Calculated properties

According to r²SCAN, an interstitial As atom in diamond (carbon) (+1 charge state with 2 unpaired e⁻) has a distance between As and its nearest C neighbour of 1.71 angstrom, a k_stretch(As–C) for the nearest C of 36.2 eV/Å², an arsenic–carbon separation for the 2nd to 3rd closest neighbouring carbon atoms of 1.76 angstrom, a radial force constant kr between As and each of the 2nd to 3rd closest neighbouring C atoms of 30.4 eV/Å², an interatomic distance r(As–C) to the 4th closest C atom of 1.79 angstrom and an As–C stretching force constant for the 4th nearest C atom of 26.5 eV/Å².
According to r²SCAN, interstitial As in 3C-SiC (F-43m) (charge +5) has a distance between As and its nearest C neighbour of 1.91 angstrom, a k_stretch(As–C) for the nearest C of 11.7 eV/Å², an interatomic distance r between As and its 2nd–4th closest C atoms of 1.93 angstrom and a k_stretch(As–C) for the 2nd–4th closest C atoms to As of 10.4 eV/Å².